Sn₂OH₂ (C2/m, #12), (010) plane strained biaxially by +1.5% / rev-vdW-DF2 / electron effective mass: 0.70 electron masses
2H-tungsten(IV) selenide (P6₃/mmc, #194), sheared by +3% between the [11̄00] and [0001] axes / PBE+D3(BJ) / static dielectric constant: 13; vs lab value: unstrained WSe2 (P63/mmc): static permittivity = 16 (in the basal plane)
TaW (P2/m, #10) / EAM (force field) / volume: 17 Å³ per atom
InCu₃O₂ (Pmma, #51) / GGA-PBEsol / formation energy: -0.4 eV per atom
ordered Sn₀.₅Ge₀.₂₅Si₀.₂₅ (Pmm2, #25), (100) plane strained biaxially by -0.75% / GFN1-xTB (tight binding) / energy relative to the unstrained cell: 0.842 meV/atom / mean in-plane stress, positive in tension: -0.712 GPa
Pt₂MnGa (Fm3̄m, #225) / WC / density of states within about 0.2 eV of the Fermi level: 0.518 states/eV per atom / mean Fermi velocity: 6.026 10⁵ m/s / spin polarisation near the Fermi level: -18.36 % / largest spin moment on one atom: 3.591 μB
AgLaO₂ (P6₃/mmc, #194) / HSE06@PBE / calculated smallest direct gap: 4.572 eV
Sr2MnFeO6 (Fm-3m), at 2.5 GPa / GGA-PBEsol (remark: doubtful) / density of states within about 0.2 eV of the Fermi level: 0.317 states/eV per atom / spin polarisation near the Fermi level: 44.16 %